| Compound | Symmetry | Functional | Volume [Å3/atom] |
|---|---|---|---|
| RhTeBr | No. 10 | r2SCAN+rVV10 | 23.9 |